Simulation summary

1. MgLaPd (P-62m), (10-10) surface, 13.2 Å film: PBEsol N(E) within ~0.2 eV of E_F 0.845 states/eV per atom
2. L12 Pd₃Mn(111), 6.7 Å slab: HSE06 (remark: doubtful) N(E) within ~0.2 eV of E_F 0.452 states/eV per atom, spin polarization around the Fermi energy -20.05 %
3. Zr3Rh2PdIn3 (P-62m): r2SCAN volumetric mass density 9.018 g/cc, mean nearest-neighbour distance 2.771 Å, a-axis length 7.580 Å, unit-cell parameter c 3.443 Å, In–neighbour distance averaged over the 4 closest atoms 2.736 Å
4. Cd₃Se₂Te(010) (Cc, #9), 11.4 Å slab: PET-OMat-S (machine-learned potential) surface energy 0.21 J/m²
5. ordered Hf₀.₅Ti₀.₅B₂(100) (I4̄m2, #119), 8.0 Å slab: r2SCAN mean nearest-neighbour distance 1.958 Å, slab thickness between the outermost nuclei 6.596 Å, minimum interatomic distance 1.708 Å
6. InGa4Al2As7 (R3m), neutral As vacancy (site 3 of 7), 42-atom cell, from the pure elements: PBEsol E_f 3.81 eV
7. InGa3Al2N6 (P31m), (10-10) surface, 4.8 Å film: r2SCAN+rVV10 surface energy 2.43 J/m²
8. Ba2CuO3 (Immm), Sn substituting for Cu, 1 in 5: PBEsol substitutional energy -0.22 eV
9. Pd₂ZrLa (P4/mmm, #123): PBEsol ΔH_f -0.65 eV/atom
10. Au12Ag3Zn (P4/mmm), neutral Ag vacancy (site 1 of 2), 32-atom cell, from the pure elements: r2SCAN E_f 0.64 eV
11. La2AsBi (C2/m): PBEsol average volume per atom 31.9 Å³ per atom
12. PtTaSe₂Te₂ (Pm, #6): r2SCAN+D3(BJ) average interlayer distance d 6.439 Å
13. Ba3CaFe2O9 (P-3m1): r2SCAN a-axis length 5.679 Å, unit-cell parameter c 7.048 Å
14. CoIr₆Ru₅(001) (Immm, #71), 17.0 Å slab: r2SCAN N(E) within ~0.2 eV of E_F 0.980 states/eV per atom, spin polarization around the Fermi energy -11.60 %, maximum spin magnetic moment on a single atom 2.019 Bohr magnetons
15. ordered Mg₀.₅Hg₀.₅Te (I4̄2d, #122): HSE06 calculated energy gap 1.57 eV
16. HfCu₂Tl₂S₄(010) (C2/m, #12), 5.6 Å slab: N12 calculated energy gap 1.11 eV
17. Sr3Ca3As4P2 (P-62m), Ge substituting for P, 1 in 6: PBEsol (remark: doubtful) net spin magnetisation per cell 0.247 Bohr magnetons, maximum spin magnetic moment on a single atom 0.040 Bohr magnetons
18. ZrAuAl2, (001) film, about 13 Å thick (on the ordered crystal's own axes), with In for the outermost Al: HSE06 N(E) within ~0.2 eV of E_F 0.537 states/eV per atom
19. Cs₄AsI (R3̄m, #166), tellurium dopant on an arsenic site, 1 in every 4 substituted: PBEsol N(E) within ~0.4 eV of E_F 0.312 states/eV per atom
20. PdZr₆Te₂ (P31m, #157): r2SCAN+SOC N(E) within ~0.4 eV of E_F 0.642 states/eV per atom
21. wurtzite cadmium sulfide (P6₃mc, #186), titanium dopant on a cadmium site, dopant: Ti, 12.5%: PBEsol+DMFT largest lasting magnetic moment of any d shell in the paramagnetic regime 1.920 Bohr magnetons, max. d-shell μ_inst 2.102 Bohr magnetons
22. InSr₂As₂ (Cc, #9): r2SCAN+SOC N(E) within ~0.4 eV of E_F 0.239 states/eV per atom
23. Sn₃Ge₈Si₃ (P1, #1), indium dopant on a silicon site (next to 4 Ge), 1 in every 6 substituted: LDA N(E) within ~0.4 eV of E_F 0.121 states/eV per atom
24. Hg₅CdSe₂Te₄ (Cm, #8), neutral tellurium vacancy defect (site 1 of 4), 36-atom supercell, elemental reference states: r2SCAN (remark: doubtful: it includes the strain energy of another functional's geometry) E_f 1.22 eV
25. ordered CaZn₂Ga₁.₅Al₀.₅ (P4̄m2, #115): PBEsol N(E) within ~0.4 eV of E_F 0.337 states/eV per atom
26. TiLa₂MgO₆ (P2₁/c, #14), lutetium dopant on a lanthanum site, 1 in every 8 substituted: PBEsol a-axis length 5.488 Å, unit-cell parameter b 5.583 Å, unit-cell parameter c 9.526 Å, mean distance between the dopant and its 8 nearest neighbours 2.448 Å, volume change per atom -0.865 %
27. In₄AgSbSe₈ (R3m, #160), neutral selenium vacancy defect (next to 1 Ag and 3 In), 28-atom supercell, elemental reference states: PET-OMat-S (machine-learned potential) E_f 1.72 eV
28. TiZrN(001) (C2/m, #12), 14.8 Å slab: r2SCAN E_vac − E_F 3.75 eV
29. InPtMg (F4̄3m, #216): r2SCAN calculated energy gap 0.00 eV
30. AlAu₅Mn (P4/mmm, #123), neutral antisite gold on the manganese sublattice, 28-site supercell: r2SCAN+rVV10 N(E) within ~0.4 eV of E_F 0.293 states/eV per atom, spin polarization around the Fermi energy -2.33 %, net spin magnetisation per cell 4.619 Bohr magnetons, maximum spin magnetic moment on a single atom 4.502 Bohr magnetons
31. LaPdBi2 (P4/nmm), (101) surface, 8.4 Å film: r2SCAN+SOC N(E) within ~0.2 eV of E_F 0.669 states/eV per atom
32. NaLiMnBr4 (I-4): PBEsol ΔH_f -1.27 eV/atom